| formula | space group | system | method | isomer shift at Sb nuclei (InSb standard) [mm/s] | antimony nuclear quadrupole coupling e²Qq [mm/s] | EFG Vzz (Sb) [×10²¹ V/m²] | ηQ(Sb) |
|---|---|---|---|---|---|---|---|
| triclinic KAg2SbBr8 | P-1 | Mössbauer signal from 121Sb nuclei | r2SCAN+rVV10 | -4.09 | 1.37 | -3.14 | 0.43 |